crystal & space group & theory & ΔE$_f$ [eV per atom] & lab value \\
\hline
NpCs$_2$Br$_4$Cl$_2$ & C2/m, monoclinic & r2SCAN+rVV10 & -2.1 & - \\
cubic CsClO4 & F-43m & r2SCAN & -0.7 & CsClO4 (H0_2, Pnma): formation enthalpy = -434.4 kJ/mol, or -0.7504 eV/atom (298.15 K) \\
IrAsO$_4$ & I4$_1$md, tetragonal & r2SCAN & -1.0 & - \\
Mg$_{14}$CuYO$_{16}$ & P4/mmm, tetragonal & r2SCAN & -2.8 & - \\
Y4CoRh & C2/c & r2SCAN & -0.3 & - \\
CuBiCe$_2$S$_5$ & Pnma, orthorhombic & r2SCAN & -1.5 & - \\
AuRh$_4$Mg$_5$ & P4/mmm, tetragonal & r2SCAN & -0.5 & - \\
SnPtSrGe$_2$ & I4mm, tetragonal & r2SCAN & -0.6 & - \\
RbLiRuF6 & P312 & r2SCAN & -2.6 & - \\
MgNaKH$_4$ & Cmcm, orthorhombic & r2SCAN & -0.3 & - \\
PdCuAsSe$_2$ & Cmc2$_1$, orthorhombic & r2SCAN & -0.3 & - \\
Tl$_2$Mg$_5$ & Ibam, orthorhombic & r2SCAN & -0.1 & - \\
LiGeVTe$_3$ & P2$_1$/m, monoclinic & r2SCAN+rVV10 & -0.5 & - \\
Au$_5$Sr$_3$ & Cmcm, orthorhombic & r2SCAN & -0.8 & - \\
Fe$_2$SrF$_6$ & C2/m, monoclinic & r2SCAN+U & -3.1 & - \\
InRh$_2$Sc$_6$ & Immm, orthorhombic & r2SCAN & -0.6 & - \\